| Compound | Space group | System | Theory | Remark | Result |
|---|---|---|---|---|---|
| FeSO4 (ferrous sulfate) | #62 | - | r2SCAN+rVV10 | - | calculated largest energy gap near the Fermi level 1.071 eV; calculated electronic gap between occupied and empty levels 1.071 eV |
| GaInZnSe3Te | #1 | - | evGW0@PBEsol | - | calculated largest energy gap near the Fermi level 1.878 eV; calculated electronic gap between occupied and empty levels 1.878 eV |
| half-Heusler PtYbSb | - | (110) face, 6.9-Å-thick slab | SOGGA | 4f levels left out | calculated band-gap energy 0.00 eV |
| gamma-lead tetragermanate | - | - | DFT-HSE06 | - | calculated largest energy gap near the Fermi level 5.333 eV; calculated electronic gap between occupied and empty levels 5.333 eV |
| Ga2CdGeN4 | #121 | - | DFT-PBEsol | - | Debye temperature from elastic constants 529.4 K |
| In4Au4CuCo3 | #10 | - | DFT-PBEsol | - | density of states within about 0.4 eV of the Fermi energy 0.740 states/eV per atom; degree of spin polarisation around E_F -35.49 %; maximum local spin moment 0.888 μ_B; ΔE_mix vs. Imma CuAuIn and Imma CoAuIn -10.33 meV/atom |
| AlCu3Ni4 | #25 | neutral missing copper atom (VCu) (site 3 of 3), cell size N_atoms = 32 | DFT (LDA) | - | density of states within about 0.4 eV of the Fermi energy 0.829 states/eV per atom |
| BeNa2GeAs2 | #156 | neutral missing arsenic atom (VAs) (next to 3 Ge), pure-element reservoirs, 54-atom supercell | DFT-PBEsol | - | defect formation energy 2.04 eV |
| NbNiO4 | #12 | (001) face, 12.2-Å-thick slab | DFT-HSE06 | - | magnetic moment per atom 0.17 Bohr magnetons per atom |
| NbZrHf6N8 | #5 | - | PET-OMat-S (machine-learned potential) | - | G_VRH 129.0 GPa; aggregate Young's modulus Y (VRH) 331.1 GPa; maximum zone-centre vibrational frequency of the computational cell 526.1 1/cm; ΔE_mix vs. C2/c Hf3NbN4 and C2/c Hf3ZrN4 -1.399 meV/atom; Poisson's ratio (Voigt–Reuss–Hill average) 0.283; aggregate compressional wave velocity V_P 5.918 km/s |
| Bi2Sn2Ca | #63 | (001) face, 6.9-Å-thick slab | DFT-PBEsol | - | E_surf 0.60 J/m2 |
| RuLa2Si | #160 | neutral missing ruthenium atom (VRu), cell size N_atoms = 28 | DFT-r2SCAN | doubtful: the average over energy may be far from the value at the Fermi level itself, and can even change the other way | density of states within about 0.4 eV of the Fermi energy 0.993 states/eV per atom |
| ordered K0.5Na0.5Ta0.5Nb0.5S3 | #1 | - | Hartree-Fock | - | calculated band-gap energy 6.13 eV |
| Na6AsBi | #187 | (11-20) face, 5.2-Å-thick slab | DFT-HSE06 | - | EA 2.38 eV |
| V3C2 | #167 | - | rMS-RPBEl | doubtful: it includes the strain energy of another functional's geometry | E_f -0.52 eV per atom |
| SnGe4C | #8 | - | PET-OMAD-S (machine-learned potential) | - | G_VRH 39.90 GPa; aggregate Young's modulus Y (VRH) 102.3 GPa; Poisson's ratio (Voigt–Reuss–Hill average) 0.282; empirical Vickers hardness estimate 6.024 GPa; aggregate compressional wave velocity V_P 4.763 km/s; polycrystalline transverse sound velocity 2.623 km/s |
| Cr3TiC2Si2 | #156 | germanium at the carbon position (GeC) (next to 3 Cr and 3 Ti), substituted fraction x = 1/8 | MACE-MPA-0 (machine-learned potential) | - | energy of substitution 3.30 eV |
| Ga2MnMo3C2 | #156 | (11-20) face, 6.0-Å-thick slab | DFT-PBEsol | - | density of states within about 0.2 eV of the Fermi energy 0.802 states/eV per atom; degree of spin polarisation around E_F -5.83 %; maximum local spin moment 2.434 μ_B |
| ordered Sc2CS0.5Se0.5 | #187 | (11-20) face, 3.4-Å-thick slab | r2SCAN+SOC | - | VBM depth below vacuum 4.48 eV |
| WTa3S6Se2 | #44 | - | DFT (LDA) | - | density of states within about 0.4 eV of the Fermi energy 0.532 states/eV per atom |
| Ni2P2O7 | C2/m | - | vdW-DF-cx | not the ground state | magnetic moment per atom 0.36 Bohr magnetons per atom |
| Mo3WTaS10 | #8 | atomically thin sheet, 1-layer | DFT-r2SCAN | doubtful: it includes the strain energy of another functional's geometry | E_f -1.01 eV per atom |
| Zn5Hg2Se2Te5 | #1 | neutral tellurium-on-selenium antisite (TeSe) (next to 4 Zn), cell size N_atoms = 28 | DFT (LDA) | - | calculated largest energy gap near the Fermi level 0.326 eV; calculated electronic gap between occupied and empty levels 0.326 eV |
| FeCr4Nb5 | #123 | (110) face, 6.5-Å-thick slab | DFT-r2SCAN | - | magnetic moment per atom 0.79 Bohr magnetons per atom |